Relaxed structures from a DFT study of interstitial H near the interface of HfO2 on GaAs(110)

They can include metastable forms and reference structures, such as a clean host or a free molecule. Learned potentials proposed many of the starting structures, and made any amorphous part.

A periodic cell (As48Ga48H5Hf39O78, charge +1), relaxed in HSE06:
218
Lattice="11.3358 0 0 0 12.0234 0 -0.0142 0.5917 27.5038" pbc="T T T"
Ga 8.238 2.235 0.139
As 1.239 0.096 0.296
As 6.935 4.346 0.261
Ga 2.829 2.039 0.424
As 1.312 4.03 0.419
Ga 8.692 10.349 0.505
Ga 2.667 10.155 0.574
Ga 8.51 6.149 0.654
As 1.304 8.072 0.719
As 7.335 8.297 0.656
Ga 2.63 6.011 0.801
Ga 5.851 0.171 2.196
As 9.825 2.163 2.203
Ga 0.024 0.214 2.41
As 4.299 2.101 2.401
Ga 5.673 4.146 2.403
As 4.313 10.231 2.371
Ga 11.315 4.077 2.465
As 4.33 6.182 2.495
Ga 5.696 8.224 2.508
As 9.963 6.129 2.573
As 9.966 10.237 2.564
Ga 11.262 8.191 2.709
As 7.08 0.158 4.346
Ga 8.516 2.144 4.315
As 1.437 0.201 4.428
Ga 2.926 2.147 4.443
As 1.471 4.138 4.409
As 7.082 4.135 4.415
Ga 2.873 10.23 4.408
Ga 8.473 6.145 4.514
Ga 2.867 6.168 4.489
As 7.103 8.185 4.498
Ga 8.496 10.209 4.515
As 1.482 8.194 4.554
As 9.931 2.172 6.341
Ga 5.691 0.164 6.374
Ga 0.03 4.165 6.401
Ga 5.685 4.159 6.447
As 4.256 10.2 6.432
Ga 0.022 0.179 6.456
As 4.276 2.157 6.473
As 4.283 6.172 6.488
As 9.94 6.169 6.468
Ga 0.02 8.181 6.53
Ga 5.673 8.195 6.484
As 9.95 10.189 6.489
Ga 8.516 2.176 8.359
As 1.46 4.18 8.386
Ga 2.835 10.206 8.449
As 7.119 12.177 8.364
Ga 2.845 2.157 8.474
As 7.092 4.172 8.451
Ga 2.868 6.182 8.502
Ga 8.51 6.179 8.466
As 1.45 8.175 8.512
As 7.098 8.196 8.477
Ga 8.546 10.18 8.505
As 1.409 12.197 8.491
As 9.974 2.201 10.339
Ga 5.676 12.184 10.339
Ga 0.062 4.196 10.372
Ga 5.63 4.172 10.443
As 4.241 2.148 10.486
As 4.265 6.203 10.527
As 9.93 6.168 10.459
Ga 0.053 8.136 10.53
Ga 5.649 8.231 10.461
As 4.202 10.213 10.471
As 9.998 10.154 10.512
Ga 0.018 12.205 10.544
As 7.283 12.179 12.202
Ga 8.49 2.277 12.255
As 1.524 4.169 12.337
As 7.025 4.193 12.446
Ga 8.384 6.212 12.365
As 7.021 8.227 12.467
Ga 8.569 10.115 12.499
Ga 2.736 10.208 12.492
Ga 2.905 2.128 12.581
As 1.458 8.111 12.567
As 1.364 12.23 12.639
Ga 2.972 6.142 12.653
Ga 5.671 12.099 13.919
As 10.018 2.337 14.205
Ga -0.006 4.494 14.159
As 9.675 6.24 14.413
Ga 11.184 8.197 14.413
As 4.149 10.235 14.413
Ga 5.687 4.163 14.531
Ga 5.644 8.254 14.521
As 4.343 2.059 14.562
Ga 11.128 12.229 14.621
As 9.8 10.191 14.681
As 4.291 6.188 14.767
H 8.978 2.395 15.306
O 1.141 5.035 15.462
O 6.466 11.694 15.595
H 6.595 8.477 15.746
O 7.014 4.136 15.971
O 0.409 8.026 16.319
O 0.08 0.744 16.522
Hf 4.358 11.958 16.6
Hf 8.328 5.617 16.738
Hf 1.58 6.271 16.816
O 8.67 7.884 17.217
O 9.051 3.817 17.321
Hf 10.236 9.063 17.32
Hf 7.207 11.609 17.376
O 3.081 1.22 17.478
O 5.859 1.205 17.468
O 6.542 6.31 17.453
O 2.721 10.785 17.488
Hf 10.387 2.335 17.632
Hf 6.921 2.874 17.621
O 3.248 7.517 17.647
O 8.546 1.301 17.713
O 2.902 4.942 17.715
O 5.355 10.53 17.761
O 8.948 10.638 17.791
O 5.099 3.797 17.883
Hf 4.642 5.969 18.011
O 0.267 5.586 18.076
Hf 1.303 12.234 18.064
O 1.084 2.483 18.219
Hf 3.207 3.051 18.385
Hf 3.701 9.332 18.476
O 0.008 10.47 18.696
O 8.731 5.957 18.751
Hf 7.438 7.578 18.932
O 10.824 0.973 19.142
O 10.631 7.975 19.076
O 5.291 7.766 19.245
Hf 9.345 11.698 19.536
O 7.258 11.781 19.485
Hf 10.56 5.964 19.649
O 7.151 3.243 19.661
O 10.434 3.498 19.684
O 2.142 9.125 19.873
O 7.686 9.275 19.91
O 1.925 0.692 20.01
O 4.898 5.25 20
O 4.336 2.155 20.058
O 2.249 3.767 20.059
O 4.222 10.376 20.225
Hf 0.722 2.427 20.436
Hf 0.152 9.206 20.385
Hf 6.296 10.498 20.666
O 7.257 6.822 20.834
O 8.917 1.27 20.914
Hf 8.78 3.432 20.898
Hf 5.519 3.477 20.956
O 0.67 6.394 21.07
O 10.109 10.662 21.108
O 9.409 5.312 21.248
Hf 3.494 0.605 21.25
Hf 5.27 6.83 21.253
O 3.294 7.085 21.452
Hf 2.281 5.187 21.561
O 5.422 12.111 21.643
O 10.058 8.084 21.7
Hf 3.123 9.179 21.745
O 5.292 8.842 21.894
O 0.13 1.305 22.137
O 0.908 3.705 22.118
O 7.22 4.339 22.113
O 1.141 8.94 22.238
O 4.105 4.279 22.258
O 7.558 10.9 22.37
O 2.875 1.874 22.599
Hf 8.173 6.281 22.589
O 3.049 11.074 22.577
O 5.924 2.328 22.719
Hf 9.603 0.881 22.758
O 9.314 2.961 22.817
Hf 9.207 9.597 22.766
Hf 0.211 7.267 23.062
O 5.901 6.511 23.183
O 7.746 8.293 23.346
O 1.782 5.9 23.386
Hf 6.244 12.273 23.434
O 9.985 6.094 23.643
Hf 0.953 2.458 23.73
O 10.056 11.203 23.807
Hf 7.564 3.189 23.947
Hf 5.794 8.659 23.924
O 3.529 8.817 23.944
O 7.916 1.15 24.023
Hf 4.224 3.05 23.97
O 10.274 8.636 24.202
O 5.51 10.61 24.309
O 4.563 0.966 24.498
O 7.829 5.286 24.491
Hf 3.364 11.419 24.561
O 1.63 12.465 24.631
O 10.614 1.547 24.733
O 2.417 3.236 24.826
O 4.015 5.04 24.803
O 0.167 4.221 24.875
O 5.93 3.535 25.014
H 9.994 2.182 25.216
Hf 5.824 5.683 25.202
O 0.895 7.29 25.171
Hf 2.04 5.267 25.293
O 0.976 9.886 25.346
Hf 9.81 5.098 25.375
Hf 11.292 11.595 25.424
O 5.683 7.618 25.565
O 8.928 3.267 25.727
Hf 2.574 8.541 25.683
Hf 10.742 8.533 26.11
O 3.415 10.334 26.299
O 3.116 6.766 26.421
O 9.741 6.774 26.575
O 10.017 10.395 26.612
H 3.869 2.605 26.764
H 6.434 8.845 26.956
As 7.047 0.683 27.489

A periodic cell (As48Ga48H5Hf39O78, net moment 1 μB), relaxed in HSE06:
218
Lattice="11.3358 0 0 0 12.0234 0 -0.0142 0.5917 27.5038" pbc="T T T"
As 7.178 0.238 0.074
As 1.233 0.121 0.323
As 6.999 4.314 0.26
Ga 2.834 2.055 0.45
Ga 8.548 2.289 0.436
As 1.318 4.043 0.456
Ga 8.706 10.405 0.522
Ga 8.51 6.173 0.639
Ga 2.665 10.177 0.59
As 1.304 8.09 0.73
As 7.356 8.339 0.668
Ga 2.64 6.025 0.817
Ga 5.902 0.203 2.216
As 4.327 2.118 2.417
Ga 5.709 4.161 2.384
As 4.331 10.261 2.385
Ga 0.071 0.198 2.478
As 9.917 2.157 2.512
Ga 0.02 4.102 2.525
As 4.359 6.202 2.506
Ga 5.713 8.252 2.513
As 9.969 6.135 2.575
As 9.986 10.239 2.588
Ga 11.273 8.19 2.728
As 7.098 0.171 4.396
As 7.097 4.144 4.436
Ga 2.912 10.231 4.431
As 1.488 0.201 4.48
Ga 2.958 2.165 4.458
Ga 8.535 2.152 4.501
As 1.517 4.168 4.455
Ga 2.909 6.191 4.51
Ga 8.49 6.153 4.52
As 7.123 8.198 4.511
Ga 8.518 10.222 4.535
As 1.504 8.203 4.572
Ga 5.709 0.166 6.407
Ga 0.06 4.184 6.432
Ga 0.05 0.185 6.491
As 4.302 2.167 6.497
As 9.969 2.186 6.477
Ga 5.705 4.173 6.462
As 4.312 6.188 6.519
As 9.957 6.18 6.481
Ga 0.042 8.19 6.542
Ga 5.708 8.204 6.503
As 4.283 10.198 6.464
As 9.973 10.198 6.512
As 1.486 4.192 8.416
As 7.139 12.183 8.398
Ga 2.866 2.165 8.488
Ga 8.535 2.182 8.45
As 7.11 4.179 8.473
Ga 2.891 6.194 8.524
Ga 8.532 6.184 8.478
As 1.465 8.181 8.53
As 7.126 8.202 8.498
Ga 2.856 10.206 8.469
Ga 8.569 10.189 8.523
As 1.436 12.2 8.524
As 9.998 2.205 10.41
Ga 0.082 4.202 10.393
Ga 5.691 12.188 10.361
As 4.259 2.154 10.5
Ga 5.643 4.18 10.453
As 9.948 6.171 10.472
Ga 0.068 8.139 10.543
Ga 5.669 8.234 10.473
As 4.221 10.213 10.49
As 10.016 10.159 10.53
As 4.28 6.211 10.551
Ga 0.04 12.205 10.568
As 7.295 12.184 12.224
Ga 8.498 2.282 12.304
As 1.543 4.171 12.351
Ga 8.398 6.215 12.373
As 7.036 4.199 12.452
As 7.039 8.231 12.477
Ga 8.582 10.12 12.508
Ga 2.748 10.199 12.5
Ga 2.921 2.129 12.591
As 1.466 8.109 12.581
Ga 2.985 6.146 12.674
As 1.386 12.226 12.655
Ga 5.672 12.096 13.929
As 10.039 2.339 14.236
Ga 0.007 4.502 14.162
As 9.683 6.239 14.42
Ga 11.185 8.199 14.418
As 4.158 10.226 14.418
Ga 5.693 4.166 14.525
Ga 5.662 8.255 14.529
As 4.353 2.061 14.567
Ga 11.142 12.22 14.62
As 9.804 10.192 14.68
As 4.311 6.19 14.775
H 9.018 2.377 15.356
O 1.169 5.063 15.441
O 6.462 11.68 15.598
H 6.608 8.487 15.755
O 7.016 4.134 15.952
O 0.4 8.04 16.32
O 0.079 0.723 16.506
Hf 4.35 11.943 16.609
Hf 8.324 5.617 16.741
Hf 1.557 6.281 16.827
O 8.66 7.872 17.211
O 9.038 3.815 17.318
Hf 10.219 9.062 17.327
O 6.527 6.3 17.433
Hf 7.206 11.606 17.381
O 3.061 1.21 17.454
O 5.838 1.192 17.463
O 2.713 10.772 17.483
Hf 10.376 2.328 17.607
Hf 6.899 2.865 17.592
O 3.222 7.511 17.629
O 8.521 1.304 17.677
O 2.874 4.945 17.712
O 5.07 3.79 17.843
O 5.345 10.522 17.771
O 8.951 10.647 17.779
O 0.221 5.584 18.05
Hf 4.623 5.963 17.988
Hf 1.291 12.218 18.054
O 1.069 2.484 18.189
Hf 3.178 3.045 18.364
Hf 3.685 9.314 18.477
O 0.007 10.455 18.694
O 8.703 5.947 18.755
Hf 7.405 7.566 18.926
O 10.812 0.965 19.108
O 10.611 7.967 19.071
O 5.265 7.762 19.224
Hf 9.336 11.696 19.549
O 7.251 11.777 19.478
O 7.115 3.218 19.619
Hf 10.541 5.963 19.648
O 10.428 3.5 19.651
O 2.126 9.103 19.868
O 7.674 9.275 19.861
O 1.916 0.693 19.984
O 4.3 2.148 20.017
O 2.231 3.771 20.046
O 4.894 5.252 19.962
O 4.197 10.352 20.219
Hf 0.706 2.43 20.421
Hf 0.14 9.188 20.386
Hf 6.273 10.474 20.639
Hf 8.763 3.425 20.833
O 7.229 6.843 20.832
O 8.927 1.26 20.885
Hf 5.482 3.473 20.91
O 0.652 6.404 21.056
O 10.099 10.642 21.098
Hf 3.472 0.604 21.241
O 9.391 5.31 21.232
Hf 5.24 6.798 21.267
O 3.271 7.079 21.449
Hf 2.239 5.178 21.568
O 5.402 12.1 21.593
O 10.038 8.073 21.697
Hf 3.111 9.172 21.744
O 5.272 8.821 21.887
O 7.178 4.359 22.033
O 0.152 1.29 22.076
O 0.872 3.704 22.109
O 4.089 4.307 22.23
O 1.127 8.938 22.236
O 7.506 10.848 22.334
O 2.862 1.888 22.574
O 5.864 2.325 22.646
Hf 8.16 6.288 22.578
O 3.037 11.074 22.563
O 9.28 2.967 22.719
Hf 9.633 0.894 22.768
Hf 9.18 9.594 22.756
Hf 0.191 7.276 23.077
O 5.871 6.506 23.184
O 7.732 8.277 23.345
O 1.754 5.9 23.391
Hf 6.22 12.261 23.387
O 9.966 6.103 23.645
Hf 0.931 2.42 23.727
Hf 7.506 3.205 23.809
O 10.006 11.181 23.793
O 7.877 1.16 23.93
Hf 4.191 3.057 23.946
Hf 5.781 8.643 23.925
O 3.516 8.841 23.955
O 10.256 8.639 24.193
O 5.514 10.604 24.302
O 4.557 0.961 24.461
O 7.791 5.287 24.46
O 10.65 1.494 24.606
Hf 3.373 11.395 24.558
O 1.672 12.47 24.646
O 2.389 3.242 24.813
O 3.995 5.039 24.811
O 0.143 4.261 24.918
O 5.912 3.527 24.954
Hf 5.816 5.661 25.224
O 0.88 7.312 25.17
H 9.601 2.516 25.261
Hf 2.015 5.27 25.305
O 0.958 9.915 25.338
O 8.926 3.236 25.381
Hf 9.78 5.119 25.381
Hf 11.269 11.676 25.395
O 5.693 7.606 25.567
Hf 2.542 8.557 25.695
Hf 10.728 8.596 26.102
O 3.408 10.342 26.314
O 3.096 6.779 26.426
O 9.717 6.838 26.559
O 10.011 10.453 26.607
H 3.859 2.626 26.776
H 6.447 8.894 26.972

A periodic cell (As48Ga48H5Hf39O78, net moment 1 μB), relaxed in HSE06:
218
Lattice="11.3358 0 0 0 12.0234 0 -0.0142 0.5917 27.5038" pbc="T T T"
As 6.862 4.372 0.225
As 1.267 0.089 0.32
Ga 2.854 2.03 0.441
As 1.346 4.013 0.448
Ga 8.708 10.373 0.474
Ga 8.524 6.112 0.611
Ga 2.685 10.141 0.573
As 1.306 8.065 0.713
As 7.381 8.285 0.654
Ga 2.648 6.012 0.792
H 9.425 2.312 0.89
Ga 5.877 0.172 2.197
As 4.326 2.093 2.42
Ga 5.688 4.144 2.39
As 4.345 10.217 2.378
Ga 0.161 0.112 2.49
Ga 0.104 4.108 2.537
As 4.352 6.186 2.502
Ga 5.737 8.214 2.499
As 10.101 2.106 2.624
As 9.982 6.09 2.555
As 9.987 10.219 2.557
Ga 11.273 8.162 2.7
As 7.108 0.141 4.363
As 7.107 4.127 4.418
Ga 2.949 10.181 4.438
As 1.536 0.149 4.503
Ga 2.975 2.134 4.466
Ga 8.527 2.129 4.476
As 1.562 4.155 4.478
Ga 8.512 6.129 4.507
Ga 2.931 6.185 4.516
As 7.143 8.171 4.499
Ga 8.536 10.197 4.516
As 1.503 8.18 4.556
Ga 5.729 0.145 6.391
As 9.978 2.161 6.448
Ga 0.071 4.162 6.427
Ga 0.063 0.158 6.486
As 4.324 2.144 6.496
Ga 5.724 4.152 6.455
As 4.338 6.175 6.516
As 9.973 6.159 6.471
Ga 0.055 8.171 6.534
Ga 5.743 8.18 6.504
As 4.316 10.167 6.466
As 9.982 10.177 6.499
Ga 8.552 2.166 8.435
As 1.5 4.175 8.407
As 7.155 12.167 8.385
Ga 2.881 2.148 8.483
As 7.127 4.163 8.465
Ga 2.906 6.179 8.516
Ga 8.551 6.166 8.473
As 1.48 8.166 8.52
As 7.15 8.185 8.498
Ga 2.873 10.191 8.463
Ga 8.586 10.174 8.517
As 1.449 12.184 8.516
As 10.015 2.193 10.393
Ga 0.099 4.19 10.386
Ga 5.655 4.17 10.444
Ga 5.704 12.178 10.35
As 4.271 2.143 10.493
As 4.291 6.201 10.543
As 9.967 6.159 10.464
Ga 0.085 8.13 10.537
Ga 5.68 8.224 10.465
As 10.033 10.149 10.521
As 4.233 10.204 10.484
Ga 0.057 12.194 10.565
As 7.307 12.18 12.212
Ga 8.514 2.277 12.288
As 1.557 4.165 12.343
As 7.05 4.192 12.44
Ga 8.409 6.209 12.359
As 7.053 8.226 12.464
Ga 8.594 10.117 12.497
Ga 2.763 10.196 12.501
Ga 2.932 2.122 12.585
As 1.478 8.106 12.577
Ga 2.995 6.141 12.671
As 1.396 12.221 12.654
Ga 5.69 12.094 13.925
Ga 0.016 4.508 14.15
As 10.047 2.347 14.221
As 9.691 6.244 14.405
Ga 11.191 8.205 14.413
As 4.177 10.225 14.414
Ga 5.705 4.163 14.516
Ga 5.676 8.253 14.516
As 4.367 2.058 14.555
Ga 11.144 12.23 14.621
As 9.809 10.2 14.669
As 4.33 6.188 14.763
H 9.02 2.391 15.335
O 1.188 5.093 15.41
O 6.478 11.69 15.595
H 6.627 8.486 15.737
O 7.021 4.137 15.945
O 0.398 8.048 16.31
O 0.075 0.733 16.502
Hf 4.358 11.957 16.608
Hf 8.322 5.628 16.722
Hf 1.549 6.289 16.822
O 8.652 7.906 17.191
O 9.045 3.834 17.305
Hf 10.221 9.086 17.317
O 3.063 1.22 17.449
O 6.522 6.314 17.411
Hf 7.217 11.626 17.381
O 5.841 1.208 17.457
O 2.719 10.784 17.464
Hf 10.373 2.345 17.62
Hf 6.904 2.88 17.599
O 3.214 7.517 17.607
O 8.515 1.329 17.671
O 2.869 4.949 17.701
O 5.07 3.801 17.831
O 5.353 10.538 17.772
O 8.965 10.677 17.795
O 0.206 5.566 18.022
Hf 4.619 5.967 17.968
Hf 1.286 12.221 18.048
O 1.064 2.487 18.185
Hf 3.18 3.051 18.364
Hf 3.681 9.322 18.46
O 8.699 5.975 18.724
O 0.038 10.449 18.671
Hf 7.4 7.59 18.894
O 10.609 7.965 19.044
O 10.801 0.965 19.111
O 5.253 7.78 19.195
O 7.249 11.815 19.479
O 7.13 3.232 19.628
Hf 10.529 5.958 19.623
Hf 9.319 11.721 19.582
O 10.408 3.491 19.653
O 2.128 9.098 19.847
O 7.651 9.299 19.836
O 4.889 5.261 19.948
O 1.913 0.703 19.974
O 4.304 2.168 20.016
O 2.221 3.779 20.033
O 4.176 10.385 20.198
Hf 0.7 2.435 20.421
Hf 0.139 9.18 20.361
Hf 6.254 10.498 20.617
O 7.219 6.854 20.795
O 8.929 1.274 20.947
Hf 8.759 3.418 20.879
Hf 5.494 3.487 20.921
O 0.643 6.408 21.029
O 10.101 10.62 21.074
Hf 3.469 0.615 21.227
O 9.378 5.311 21.198
Hf 5.228 6.83 21.222
O 3.261 7.092 21.431
Hf 2.237 5.184 21.548
O 5.401 12.126 21.577
O 10.023 8.068 21.676
Hf 3.097 9.189 21.725
O 5.26 8.853 21.85
O 0.144 1.305 22.072
O 0.875 3.711 22.103
O 7.182 4.364 22.052
O 4.078 4.301 22.212
O 1.114 8.941 22.216
O 7.497 10.855 22.317
Hf 8.15 6.299 22.541
O 3.034 11.086 22.549
O 2.859 1.89 22.57
O 5.879 2.34 22.661
Hf 9.175 9.601 22.733
Hf 9.645 0.928 22.85
O 9.29 3.016 22.798
Hf 0.177 7.27 23.048
O 5.831 6.545 23.144
O 7.722 8.288 23.315
O 1.744 5.907 23.367
Hf 6.226 12.288 23.37
O 9.962 6.076 23.587
Hf 0.932 2.423 23.73
O 10.002 11.169 23.789
Hf 4.188 3.062 23.93
Hf 7.532 3.222 23.896
Hf 5.781 8.671 23.882
O 3.506 8.862 23.926
O 7.871 1.172 23.98
O 10.234 8.618 24.177
O 5.511 10.625 24.276
O 7.757 5.365 24.416
O 4.565 0.971 24.452
Hf 3.4 11.388 24.543
O 10.699 1.46 24.596
O 3.968 5.062 24.75
O 1.7 12.447 24.663
O 2.398 3.233 24.828
O 0.151 4.251 24.898
O 5.885 3.564 24.964
Hf 5.776 5.71 25.16
O 0.872 7.297 25.152
Hf 9.763 5.094 25.32
Hf 2.001 5.266 25.277
O 0.946 9.882 25.331
Hf 11.287 11.677 25.384
O 5.658 7.651 25.531
O 8.745 3.373 25.6
Hf 2.542 8.548 25.661
Hf 10.726 8.575 26.076
O 3.411 10.32 26.299
O 3.093 6.771 26.407
O 9.734 6.77 26.54
O 10.011 10.436 26.592
H 3.893 2.599 26.784
H 6.469 8.816 26.959
Ga 8.095 2.841 27.352
As 6.99 0.645 27.472

A periodic cell (As48Ga48H5Hf39O78, charge -1), relaxed in HSE06:
218
Lattice="11.3358 0 0 0 12.0234 0 -0.0142 0.5917 27.5038" pbc="T T T"
As 7.229 0.279 0.013
Ga 8.498 2.492 0.109
As 1.263 0.106 0.313
As 6.886 4.395 0.27
Ga 2.877 2.032 0.445
As 1.41 4.035 0.473
Ga 8.722 10.421 0.48
Ga 8.497 6.185 0.592
Ga 2.679 10.155 0.574
As 1.318 8.073 0.722
As 7.355 8.366 0.651
Ga 2.684 6.029 0.811
Ga 5.951 0.226 2.168
As 9.873 2.155 2.328
Ga 0.059 0.218 2.438
As 4.347 2.111 2.424
Ga 5.686 4.176 2.402
As 4.362 10.282 2.357
Ga 0.015 4.067 2.47
As 9.969 6.119 2.532
As 4.373 6.232 2.518
Ga 5.738 8.273 2.503
As 9.996 10.239 2.56
Ga 11.27 8.178 2.7
As 1.482 0.208 4.45
As 7.117 0.171 4.369
Ga 2.958 2.165 4.445
Ga 8.563 2.151 4.38
As 7.114 4.142 4.421
As 1.513 4.167 4.417
Ga 2.922 10.246 4.393
Ga 2.902 6.197 4.492
Ga 8.508 6.15 4.486
As 1.507 8.214 4.546
As 7.146 8.201 4.499
Ga 8.539 10.225 4.51
Ga 5.721 0.168 6.377
As 9.972 2.185 6.397
Ga 0.071 4.18 6.399
Ga 5.72 4.17 6.441
As 4.29 10.201 6.435
Ga 0.06 0.188 6.465
As 4.31 2.167 6.481
As 4.318 6.186 6.497
As 9.972 6.181 6.457
Ga 0.056 8.194 6.522
Ga 5.716 8.203 6.477
As 9.984 10.201 6.497
Ga 8.547 2.181 8.388
As 1.493 4.189 8.392
Ga 2.868 10.207 8.447
As 7.146 12.183 8.377
Ga 2.878 2.164 8.473
As 7.122 4.179 8.455
Ga 2.903 6.191 8.503
Ga 8.545 6.185 8.454
As 1.477 8.18 8.515
As 7.132 8.202 8.477
Ga 8.578 10.188 8.504
As 1.444 12.201 8.504
Ga 5.703 12.186 10.348
As 10.005 2.2 10.363
Ga 0.092 4.197 10.371
Ga 5.656 4.176 10.441
As 4.267 2.151 10.489
As 4.289 6.207 10.533
As 9.957 6.169 10.454
Ga 0.08 8.138 10.532
Ga 5.679 8.232 10.456
As 4.227 10.213 10.475
As 10.023 10.156 10.516
Ga 0.051 12.202 10.552
As 7.303 12.18 12.216
Ga 8.516 2.276 12.269
As 1.55 4.167 12.334
As 7.048 4.189 12.441
Ga 8.407 6.209 12.359
As 7.048 8.226 12.46
Ga 8.594 10.116 12.501
Ga 2.756 10.199 12.495
Ga 2.929 2.124 12.583
As 1.471 8.106 12.576
As 1.386 12.223 12.65
Ga 2.995 6.142 12.659
Ga 5.688 12.092 13.935
Ga 0.014 4.5 14.15
As 10.044 2.339 14.209
As 9.685 6.232 14.41
Ga 11.189 8.191 14.424
As 4.173 10.221 14.409
Ga 5.705 4.155 14.524
Ga 5.668 8.242 14.512
As 4.359 2.053 14.561
Ga 11.136 12.221 14.631
As 9.807 10.185 14.677
As 4.319 6.179 14.756
H 9.01 2.401 15.314
O 1.182 5.073 15.419
O 6.471 11.675 15.604
H 6.624 8.469 15.73
O 7.018 4.12 15.953
O 0.395 8.025 16.321
O 0.073 0.717 16.509
Hf 4.354 11.93 16.622
Hf 8.321 5.612 16.742
Hf 1.548 6.26 16.839
O 8.652 7.863 17.213
O 9.045 3.81 17.309
Hf 10.218 9.051 17.343
O 6.52 6.286 17.428
Hf 7.217 11.606 17.391
O 3.056 1.195 17.457
O 5.835 1.185 17.47
O 2.716 10.756 17.48
Hf 10.369 2.323 17.644
Hf 6.9 2.858 17.611
O 3.216 7.485 17.623
O 8.507 1.307 17.669
O 2.869 4.923 17.715
O 5.065 3.777 17.836
O 5.348 10.513 17.773
O 8.964 10.65 17.795
O 0.199 5.542 18.033
Hf 4.623 5.938 18.001
Hf 1.28 12.193 18.061
O 1.06 2.461 18.2
Hf 3.178 3.023 18.383
Hf 3.68 9.29 18.478
O 0.031 10.414 18.687
O 8.693 5.931 18.75
Hf 7.397 7.547 18.939
O 10.796 0.93 19.118
O 10.603 7.929 19.063
O 5.261 7.747 19.216
O 7.247 11.772 19.483
O 7.126 3.201 19.639
Hf 10.527 5.92 19.647
Hf 9.32 11.679 19.598
O 10.403 3.46 19.663
O 7.668 9.269 19.843
O 2.126 9.064 19.857
O 1.913 0.677 19.981
O 4.303 2.145 20.022
O 2.22 3.756 20.049
O 4.911 5.232 19.96
O 4.185 10.329 20.211
Hf 0.698 2.409 20.442
Hf 0.141 9.134 20.391
Hf 6.256 10.452 20.635
O 7.23 6.827 20.84
O 8.926 1.237 20.943
Hf 8.751 3.393 20.904
Hf 5.497 3.453 20.947
O 0.644 6.384 21.035
O 10.104 10.585 21.089
Hf 3.464 0.597 21.245
O 9.389 5.277 21.232
Hf 5.241 6.779 21.271
O 3.268 7.055 21.44
Hf 2.228 5.164 21.57
O 5.396 12.087 21.572
O 10.021 8.034 21.695
Hf 3.098 9.146 21.743
O 5.268 8.808 21.873
O 0.14 1.282 22.081
O 0.857 3.692 22.11
O 7.18 4.332 22.074
O 4.083 4.295 22.221
O 1.12 8.897 22.227
O 7.486 10.81 22.324
O 2.849 1.882 22.564
Hf 8.173 6.253 22.611
O 3.029 11.057 22.551
O 5.851 2.302 22.667
O 9.276 2.971 22.804
Hf 9.172 9.567 22.75
Hf 9.637 0.895 22.853
Hf 0.148 7.221 23.091
O 5.833 6.51 23.187
O 1.731 5.875 23.387
O 7.729 8.253 23.351
Hf 6.205 12.252 23.375
O 9.957 6.054 23.661
Hf 0.908 2.415 23.753
O 9.993 11.143 23.796
Hf 4.179 3.043 23.942
Hf 7.532 3.174 23.946
Hf 5.785 8.637 23.913
O 3.511 8.83 23.937
O 7.857 1.116 23.963
O 10.256 8.617 24.182
O 5.504 10.594 24.292
O 4.545 0.939 24.454
O 7.747 5.317 24.471
O 10.683 1.432 24.599
Hf 3.372 11.365 24.551
O 1.693 12.449 24.657
O 2.39 3.209 24.836
O 3.96 5.037 24.774
O 0.144 4.206 24.926
O 5.866 3.53 24.977
Hf 5.777 5.671 25.204
O 0.879 7.285 25.177
Hf 1.993 5.238 25.305
O 0.975 9.889 25.319
Hf 11.285 11.655 25.389
Hf 9.741 4.975 25.475
O 8.719 3.257 25.582
O 5.669 7.62 25.561
Hf 2.545 8.532 25.675
Hf 10.723 8.555 26.088
O 3.42 10.309 26.311
O 3.107 6.762 26.419
O 9.669 6.849 26.533
O 10.025 10.426 26.605
H 3.911 2.58 26.784
H 6.425 8.92 26.971
H 9.84 4.298 27.37
